DFT results

Formula & Symmetry & Functional & Result \\
\hline
KFeAlF6 & C2/c & r2SCAN+U & potassium electric field gradient (Vzz) -1.60 ×10²¹ V/m²; potassium electric field gradient (EFG) asymmetry parameter 0.15; magnitude of the K quadrupole coupling constant 2.33 MHz; highest NQR transition frequency for K 1.17 MHz; iron electric field gradient (Vzz) 17.9 ×10²¹ V/m²; iron electric field gradient (EFG) asymmetry parameter 0.61 \\
YZrGa4 & I-4m2 & r²SCAN & interband part of Im ε(ω) at a photon energy of 0.5 eV 74; interband part of Im ε(ω) at a photon energy of 0.75 eV 22; interband part of Im ε(ω) at a photon energy of 1 eV 14; interband part of Im ε(ω) at a photon energy of 1.25 eV 15; interband part of Im ε(ω) at a photon energy of 1.5 eV 19; interband part of Im ε(ω) at a photon energy of 2 eV 19 \\
EuSbBS4 & Pnma & r²SCAN & μ0M 0.50 T \\
PtTe2 & Pnma & r2SCAN+rVV10 & reflectance (λ = 450 nm) 59 %; reflectance (λ = 550 nm) 61 %; reflectance (λ = 633 nm) 58 %; reflectance (λ = 650 nm) 59 % \\